With r2SCAN meta-GGA, we obtain for Hf₆CrSb₂ in P-62m an E_form of -0.37 eV per atom.
Calculations on Cs₂CuHgCl₆ in I4/mmm with r2SCAN+U+rVV10 yield an E_form of -1.44 eV per atom.
Calculations on LaRh₂Ga in R-3m with r2SCAN meta-GGA yield an E_form of -0.77 eV per atom.
With r2SCAN+rVV10, we obtain for BaAuSbSe₃ in P2₁/m an E_form of -0.86 eV per atom.
Calculations on YPtAl in Pnma with r2SCAN meta-GGA yield an E_form of -1.24 eV per atom.
With r2SCAN meta-GGA, we obtain for Ba₃Lu₂O₅Te in P4/mmm an E_form of -3.19 eV per atom.
Calculations on Ca₂Ni₄InAs₃ in P-4m2 with r2SCAN meta-GGA yield an E_form of -0.62 eV per atom.
With r2SCAN meta-GGA, we obtain for Li₂Nb₂OsIrGa₂ in P-4m2 an E_form of -0.50 eV per atom.
With r2SCAN meta-GGA, we obtain for AgH₂F₃ in C2/c an E_form of -1.50 eV per atom.
With r2SCAN meta-GGA, we obtain for Ga2SiF6 in Pnnm an E_form of -2.63 eV per atom.
With r2SCAN meta-GGA, we obtain for Ba₃BiRu₂O₉ in P-3m1 an E_form of -2.03 eV per atom.
Calculations on Ba₈PtGa₂ in C2/m with r2SCAN+rVV10 yield an E_form of -0.34 eV per atom.